r²SCAN+rVV10 gives the etch step CCl4(g) → CCl3 (on 3 Ni) + Cl (on 3 Ni), where the CCl3 is held only through its Cl, with no bond from its C to the surface (CCl4 breaking its C-Cl bond) on clean Ni(111) (0.83 nm² cell) (remark: a far lower form of the product probably exists) a reaction ZPE change, ΔZPE_rxn (product minus separated reactants) of -0.04 eV.